DFT results

DFT-HSE06 run on EuMg3(BF4)8 in C2/m finished: computed smallest valence-to-conduction band separation at the same k-point = 4.44 eV
r2SCAN+rVV10 run on AlPdF7 in P2_1/c finished: mass per unit volume = 4.37 g/cc, formation energy ΔEcp relative to the most competing phases = 36 meV/atom, E_coh = 4.07 eV atom⁻¹